At the RPBE on r2SCAN geometries level, the recoil ejection of SiH2 from the surface of Si(111), with one H on each top Si atom, then modified (added H: 10.4 per nm²) (T = 0 K, supercell area 1.15 nm², outward normal recoil of the whole SiH2 species, with its Si atom 1.48 Å deeper than the topmost atom and 2 Si–Si bonds to the surface) (remark: the same calculation in r2SCAN missed its lab check on differences between elements' cohesive energies) shows an unrelaxed removal energy of neutral SiH2 (all atoms fixed) of 4.78 eV.
At the PBEsol on r2SCAN geometries level, the recoil ejection of O from the surface of α-quartz SiO2(0001) with 9.7 F per nm² (kick along the outward normal to the O atom, which has 2 O-Si bonds to the surface and lies 1.87 Å below the highest atom, 1.44 nm² cell at 0 K) (remark: not checked against measurements) shows an energy to remove a neutral O atom to infinity without relaxation of 9.66 eV.
According to r2SCAN+rVV10 on r2SCAN geometries, the recoil ejection of Cl from the surface of Cl/Ru(0001) at a coverage of 11.9 atoms/nm² (momentum imparted along the outward normal to the topmost atom, Cl, held to the surface by 1 Cl-Ru bond, 0.76 nm² surface cell at 0 K) (remark: the same calculation in r2SCAN missed its lab check on differences between elements' cohesive energies) has an energy to remove a neutral Cl atom to infinity without relaxation of 3.11 eV.
At the HSE06 on r2SCAN geometries level, the recoil ejection of OH from the surface of β-Si3N4(0001) covered with OH (6.0 nm⁻²) and NH (6.0 nm⁻²) (kick along the outward normal to the group OH as a whole, which has 1 O-Si bond to the surface and whose O is outermost, 1.50 nm² cell at 0 K) (remark: not checked against measurements) shows an unrelaxed removal energy of neutral OH (all atoms fixed) of 5.86 eV.
At the RPBE on r2SCAN geometries level, the recoil ejection of GeH2 from the surface of hydrogen-terminated Si0.5Ge0.5 (100)-(2×1) with singly capped dimer atoms, modified by adding 0.8 × 10¹⁴ cm⁻² of HCl (kick along the outward normal to the group GeH2 as a whole, which has 1 Ge-Si and 1 Ge-Ge bonds to the surface and whose Ge lies 1.76 Å below the highest atom, 1.22 nm² cell at 0 K) (remark: not checked against measurements) shows an unrelaxed removal energy of neutral GeH2 (all atoms fixed) of 3.51 eV.
At the DFT-r2SCAN level, the recoil ejection of TiO from the surface of initially bare TiN(100), then modified (N replaced by 2 O: 1.4 per nm²) (kick along the outward normal to the group TiO as a whole, which has 4 Ti-N and 1 Ti-O bonds to the surface and whose Ti lies 1.65 Å below the highest atom, 0.71 nm² cell at 0 K) (remark: not checked against measurements) shows an unrelaxed removal energy of neutral TiO (all atoms fixed) of 7.35 eV.
At the DFT-r2SCAN level, the recoil ejection of Br from the surface of Br/Cu(111) at a coverage of 4.6 atoms/nm² (Br bonded to 3 Cu atoms of the slab and 0.01 Å lower than the highest atom, initial velocity along the outward normal, 0.66 nm² supercell, T = 0 K) (remark: this method missed its lab check on differences between elements' cohesive energies) shows an energy to remove a neutral Br atom to infinity without relaxation of 3.25 eV.
At the DFT-r2SCAN level, the recoil ejection of F from the surface of amorphous HfO2 with 6.7 OH per nm², then modified (OH replaced by F: 0.8 per nm²) (kick along the outward normal to the F atom, which has 1 F-Hf bond to the surface and is outermost, 1.19 nm² cell at 0 K) (remark: not checked against measurements; a learned potential made the glass) shows an energy to remove a neutral F atom to infinity without relaxation of 7.41 eV.
At the PBEsol on r2SCAN geometries level, the recoil ejection of O from the surface of O/W(110) at a coverage of 7.1 atoms/nm² (topmost O, bonded to 3 W atoms of the slab, initial velocity along the outward normal, 0.85 nm² supercell, T = 0 K) (remark: the same calculation in r2SCAN missed its lab check on differences between elements' cohesive energies) shows an energy to remove a neutral O atom to infinity without relaxation of 7.93 eV.